Compound & Space group & System & Functional & Remark & Result \\
\hline
(101)-oriented intermetallic Mn2FeAl3 surface & P4/mmm & 8.1 Å film & DFT (r2SCAN) & doubtful: it includes the strain energy of another functional's geometry & surface energy γ 1.82 J/m² \\
BaPbHfZrO6 & Cm & - & DFT (r2SCAN) & - & ΔEf -3.25 eV per atom \\
titanium niobium arsenide TiNb2As & I-4 & (110) facet, 14.4 Å film & optB88-vdW & - & DOS within ~0.2 eV of EF 0.920 states/eV per atom \\
Ag3CuF8 & R-3m & Zn substituting for Cu, 1 in 4 & PET-OMat-S (machine-learned potential) & - & ΔE_sub -1.98 eV \\
V6AlSn & Pm-3 & Ga substituting for Al, 1 in 4 & PBEsol+DMFT & - & long-time d-shell moment in the paramagnet (maximum over sites) 0.459 μB; maximum instantaneous local moment of a d shell 1.952 μB \\
(110)-oriented intermetallic LaAgInGa surface & F-43m & 5.0 Å film & HSE12+SOC & doubtful: the gap is so narrow that the bands may be crossed or inverted & calculated band gap 0.09 eV \\
(10-10)-oriented intermetallic BaPd2Au surface & R-3m & 5.3 Å film & DFT-PBEsol & - & workfunction 3.53 eV \\
zinc lead manganese oxide Zn2PbMnO6 & R3 & - & HLE16 & - & max. atomic spin moment ms 3.466 μB \\
(100)-oriented intermetallic Co2Zn2Ga surface & P4/mbm & 8.8 Å film & PBEsol+DMFT & - & calculated band gap 0.00 eV \\
MnCoGa & I4mm & (110) surface, 4.2 Å film & DFT (r2SCAN) & - & DOS within ~0.2 eV of EF 0.381 states/eV per atom; degree of spin polarisation around EF 20.12 %; max. atomic spin moment ms 3.735 μB \\
tantalum nickel silicide TaNiSi & P-62m & substitutional As on the Si site (next to 3 Ni and 6 Ta), 11.1% As & DFT (r2SCAN) & - & DOS within ~0.4 eV of EF 0.655 states/eV per atom \\
SnSi2Se6 & C2/c & - & DFT-PBEsol & - & ΔEf -0.33 eV per atom \\
cesium silver gold oxide Cs6AgAuO2 & P-6m2 & - & SevenNet-l3i5+D3(BJ) (machine-learned potential) & - & ΔEf -0.67 eV per atom \\
hafnium selenide HfSe3 & P21/m & substitutional Mg on the Hf site, 6.25% Mg & rVV10 & - & DOS within ~0.4 eV of EF 0.223 states/eV per atom \\
francium potassium aluminum chloride Fr2KAlCl6 & Fm-3m & (110) facet, 11.2 Å film & DFT-PBEsol & - & surface energy γ 0.21 J/m² \\
SnB2TiO6 & R-3 & neutral O interstitial, 40-atom cell & DFT (r2SCAN) & - & largest host-atom relaxation distance 1.281 Å \\